When monoclinic SiSn [#8] (-1.5% biaxial strain in the (001) plane, other dimensions held) is calculated with r2SCAN, the avg. NN distance rNN is 2.477 Å, the minimum first-shell distance around Sn is 2.499 Å and the distance from tin to the furthest atom in its first coordination sphere is 2.793 Å.

When monoclinic RbCr5S8 [#12] (+1.5% biaxial strain in the (001) plane, other dimensions held) is calculated with r2SCAN, the avg. NN distance rNN is 2.460 Å, the minimum first-shell distance around S is 2.367 Å and the distance from sulfur to the furthest atom in its first coordination sphere is 2.556 Å.